Q: What does r²SCAN give for the (211) surface of ZnBeGe2N4 in I-4 (remark: may be polar)?
A: The specific surface energy is 2.4 J/m².

Q: What does GGA-PBEsol give for PdSc in Pm-3m?
A: The shear modulus is 42 GPa and the Young's modulus is 112 GPa.

Q: What does r²SCAN give for FeVH in Pmma?
A: The shear modulus is 95 GPa and the Young's modulus is 238 GPa.

Task: estimate the GGA-PBEsol result for the (3 1 1) AuNi$_4$Hf surface in F-43m (without spin polarization).
Answer: specific surface energy 2.5 J/m²

Q: What does r²SCAN give for the (11-1) surface of MgNiSi2 in P21/m (no spin)?
A: The work function is 4.3 eV.

Task: estimate the r²SCAN result for the (0 1 0) orthorhombic TiCaO$_3$ surface.
Answer: specific surface energy 1.3 J/m²

Task: estimate the r²SCAN result for ZrHf$_4$C$_4$ in Cm.
Answer: mean atomic volume 14 Å3/atom

Q: What does r²SCAN give for interstitial He in Mg2Rh in I4/mmm?
A: The E$_b$ of one added He atom is -2.14 eV and the relaxation volume of one He interstitial is 14.5 Å³.